NiAs-type TiS by DFT-PBE => electronic density of states near the Fermi level (within about 0.2 eV) 0.551 states/eV per atom, mean Fermi velocity ⟨v$_F$⟩ 2.652 10⁵ m/s
Al1 In1 N2 [P3m1] by SevenNet-0 (machine-learned potential) => V/N 13.3 Å³ per atom